Simulation summary

[r2SCAN on HSE06 geometries] sinoite (disilicon dinitride oxide), interstitial H, charge 0, spin 1/2, about Cs symmetry, nucleus: O with 2 Si at 1.62 Å, 2.44 Å from the atom with the most spin (remark: this charge is never the stable one; in a test radical the isotropic part was over 25% off the all-electron value): ¹⁷O hyperfine coupling (A_xx + A_yy + A_zz)/3 = -18.8 MHz, anisotropic ¹⁷O hyperfine coupling constant b (A∥ = a + 2b) = -4.07 MHz
[hybrid DFT (HSE06)] monoclinic zirconia, C-H pair (C_O–H_i), charge 0, spin 1/2, on the O site with 3 Zr at a mean 2.09 Å, about C1 symmetry, nucleus: O with 4 Zr at 2.14 to 2.27 Å, 2.63 Å from the atom with the most spin (remark: this charge is never the stable one): ¹⁷O hyperfine coupling (A_xx + A_yy + A_zz)/3 = -8.17 MHz, anisotropic ¹⁷O hyperfine coupling constant b (A∥ = a + 2b) = -4.17 MHz, ¹⁷O NQCC = -0.71 MHz, electric field gradient asymmetry parameter = 0.20, spin-up minus spin-down electron count in the atom's Voronoi cell = 0.024 electrons, s-orbital spin population in the atom's PAW sphere = 0.001 electrons